Relaxed structures from a DFT study of the reaction Ti(C6H6)2* → Ti(cyclo[CCHCHCHCHCH])(C6H6)* + H* on Si-terminated C54-TiSi2(111) precovered with 3.9 N(CH3)2 per nm²

They can include metastable forms and reference structures, such as a clean host or a free molecule. Learned potentials proposed many of the starting structures, and made any amorphous part.

A slab (C14H42N7Si64Ti32), relaxed in rev-vdW-DF2 with the first 40 atoms held:
159
Lattice="13.9682 0 0 -5.9337 13.0041 0 0 0 27.5" pbc="T T F"
Si 10.981 0.555 6
Si 1.509 2.181 6
Si 6.006 3.806 6
Si 10.502 5.432 6
Si 1.03 7.057 6
Si 5.526 8.683 6
Si -3.946 10.308 6
Si 0.551 11.934 6
Si 8.08 1.548 6.934
Si -1.392 3.174 6.934
Si 3.104 4.799 6.934
Si 7.601 6.425 6.934
Si -1.871 8.05 6.934
Si 2.625 9.676 6.934
Si 7.122 11.301 6.934
Si -2.35 12.927 6.934
Ti 13.449 0.798 7.256
Ti 3.977 2.423 7.256
Ti 8.473 4.049 7.256
Ti -0.999 5.674 7.256
Ti 3.498 7.3 7.256
Ti 7.994 8.925 7.256
Ti -1.478 10.551 7.256
Ti 3.019 12.176 7.256
Ti 6.051 0.165 8.19
Ti 10.548 1.791 8.19
Ti 1.076 3.416 8.19
Ti 5.572 5.042 8.19
Ti 10.068 6.667 8.19
Ti 0.597 8.293 8.19
Ti 5.093 9.918 8.19
Ti -4.379 11.544 8.19
Si 1.948 1.04 8.512
Si 6.445 2.666 8.512
Si 10.941 4.291 8.512
Si 1.469 5.917 8.512
Si 5.965 7.542 8.512
Si -3.506 9.168 8.512
Si 0.99 10.793 8.512
Si 5.486 12.419 8.512
Si 8.016 5.335 9.438
Si -1.455 6.961 9.439
Si 7.534 10.2 9.448
Si -1.944 11.833 9.444
Si 8.509 0.457 9.453
Si 12.994 2.083 9.45
Si 3.52 3.706 9.455
Si 3.048 8.58 9.453
Si 4.338 1.289 9.702
Si 8.858 2.941 9.739
Si -0.631 4.552 9.746
Si 3.866 6.165 9.721
Si 8.359 7.798 9.703
Si -1.121 9.436 9.727
Si 3.38 11.049 9.737
Si 7.876 12.662 9.718
Si 5.938 3.909 10.549
Si 10.942 0.663 10.579
Si 1.436 2.301 10.57
Si 10.522 5.541 10.62
Si 0.964 7.164 10.56
Si 5.464 8.779 10.57
Si -3.999 10.445 10.601
Si 0.504 12.058 10.559
Ti 6.829 1.529 11.109
Ti 6.352 6.383 11.122
Ti -3.124 8.047 11.081
Ti 1.349 9.646 11.122
Ti -3.608 12.936 11.11
Ti 11.308 3.143 11.158
Ti 1.823 4.796 11.171
Ti 5.861 11.281 11.165
Ti 13.403 0.855 11.893
Ti 3.847 2.498 11.868
Ti 3.423 7.377 11.88
Ti 7.917 8.952 11.91
Ti 8.319 4.055 12.002
Ti -1.096 5.719 12.005
Ti -1.585 10.634 11.986
Ti 2.951 12.229 11.982
Si 8.922 6.583 12.127
Si 4.797 0.167 12.193
Si 9.364 1.688 12.19
Si -0.174 3.328 12.178
Si 4.22 5.04 12.224
Si -0.637 8.21 12.174
Si 3.79 9.869 12.176
Si 8.346 11.494 12.207
Si 6.001 3.557 12.909
Si 5.645 8.423 12.94
Si 0.596 11.549 12.889
Si -3.882 9.825 12.957
Si 11.125 0.171 13.117
Si 1.123 6.73 13.053
Si 1.656 1.995 13.157
Si 10.357 4.911 13.2
N -2.117 5.404 14.113
N -2.639 10.603 14.061
N 1.848 12.04 14.097
H -3.7 12.447 14.095
H 7.17 1.063 14.228
H 6.23 10.874 14.337
H 12.416 3.374 14.434
N 9.024 4.41 14.357
H -2.832 7.369 14.39
H 2.433 10.036 14.488
H 2.282 4.691 14.617
H 8.295 6.412 14.559
H -1.433 8.937 14.567
H 9.576 2.407 14.684
C -3.055 11.841 14.739
N 1.468 6.623 14.785
N 5.568 12.82 14.824
C 7.507 0.248 14.882
N 1.694 1.9 14.911
H 3.738 2.385 15.031
C -1.53 4.339 14.958
C -2.312 6.59 14.961
C -1.882 9.811 15.043
C 2.341 10.994 15.012
H -2.159 12.433 14.994
H -0.312 1.332 15.051
C 8.292 5.454 15.098
C 9.067 3.225 15.207
H -0.482 4.587 15.19
H 7.239 5.148 15.235
H 0.738 8.54 15.22
C 6.104 11.526 15.211
H -1.332 6.963 15.296
H 8.426 0.558 15.4
H 8.039 2.9 15.444
C 2.188 5.5 15.356
H -1.065 10.437 15.443
H 3.334 11.282 15.392
H 6.726 0.055 15.644
H 11.21 1.735 15.643
C 0.549 1.527 15.707
C 2.893 2.131 15.692
H 3.206 5.789 15.689
C 1.268 7.714 15.713
H -3.604 11.602 15.67
H 7.091 11.636 15.703
H 11.876 4.247 15.908
H 11.054 6.342 15.856
H -2.523 9.49 15.888
H 1.653 10.872 15.872
H 5.432 11.007 15.925
C 11.291 0.689 15.959
H 8.746 5.609 16.096
H 2.232 8.103 16.098
H 9.586 3.429 16.165
H 1.645 5.102 16.237
H 0.745 0.605 16.293
H 3.172 1.236 16.282
H 0.273 2.323 16.431
H 2.753 2.962 16.41
H 10.376 0.425 16.53
H 0.672 7.388 16.591
H 12.138 0.617 16.666
